Simulation summary

Within DFT-r2SCAN, C_i in magnesia (remark: this charge state isn't settled) is found to have a distance from the C atom to its nearest neighbour, O (charge +3) of 1.39 Å and a distance from the C atom to its nearest neighbour, O (charge 0) of 1.30 Å.